DFT results

MgZnO2 in P-4m2 was studied in DFT-PBE, where its volume equals 12.2 Å³/atom.

The (11-20) surface of MoP in P-6m2 (6.4 Å film) was studied in DFT-PBEsol, where its work function equals 4.62 eV.

Mo3CP2 in R32 was studied in DFT-PBEsol, where its lattice constant a equals 5.404 Å and its lattice constant c equals 9.135 Å.

zinc-blende AlP was studied in PBE+D4, where its bulk modulus equals 89 GPa. In experiments on it, the bulk modulus is 95 GPa.

A neutral missing Pt atom (VPt) (10-fold site) in NbPt2Si3 in Pmc2_1 (24-atom cell) was studied in DFT-PBEsol, where its density of states within about 0.4 eV of the Fermi level equals 0.356 states/eV per atom.

Within HSEsol, W3MoS5Te2Se in Pm (remark: doubtful: it includes the strain energy of another functional's geometry) is found to have an energy of mixing from W3MoS5Se3 and W3MoS5Te3 in the Pm structure of 5.550 meV/atom.

Within DFT-HSE06, a substitutional Mn impurity at the Zn site (MnZn) in MgCd2ZnS4 in P3m1 (1 in 4) is found to have a computed widest gap near the Fermi level of 2.597 eV, a computed gap between filled and empty levels of 2.597 eV, a net spin moment of the cell of 5 μB and a largest spin moment on one atom of 4.489 μB.

A substitutional Al impurity at the Si site (AlSi) (site 2 of 5) in Si5CGe4 in R3m (1 in 15) was studied in DFT-PBEsol, where its substitution energy equals 0.50 eV.

Within PET-MAD-S 1.6 (machine-learned potential), the (100) surface of InGa2As3 in Imm2 (10.2 Å film) is found to have a surface energy of 0.61 J/m2.

A (001)-oriented film of HfC (about 12 Å thick, with Nb for the outermost Hf) was studied in DFT (LDA), where its density of states within about 0.2 eV of the Fermi level equals 0.164 states/eV per atom.

Within DFT-PBEsol, a neutral missing Zn atom (VZn) (site 1 of 3) in Mg3Zn3Se5O in R3 (24-atom cell, from the pure elements) is found to have a formation energy of 3.38 eV.

Within DFT-PBE, a neutral As vacancy (site 4 of 5) in Ga4AlAs5 in R3m (30-atom cell) is found to have a mean outward shift of the defect site's first shell of neighbours of -0.192 Å and a largest shift of a host atom of 0.469 Å.

Within PBEsol0, a neutral missing O atom (VO) in MgCaO2 in R-3m (28-atom cell) is found to have a computed gap between filled and empty levels of 3.223 eV.

ZrMoN2 in P-6m2 was studied in PET-MAD-S 1.6 (machine-learned potential), where its lowest optical phonon at the zone centre (negative if imaginary) equals 173.3 cm⁻¹.

Within DFT-PBEsol, a substitutional N impurity at the O site (NO) in PtCoO2 delafossite (7.14% N) (remark: doubtful) is found to have a density of states within about 0.4 eV of the Fermi level of 0.327 states/eV per atom.

Within revTPSS, S substituting for Se (site 1 of 3) in PbPSe3 in P21/c (1 in 24) (remark: doubtful: it includes the strain energy of another functional's geometry) is found to have a substitution energy of -0.13 eV.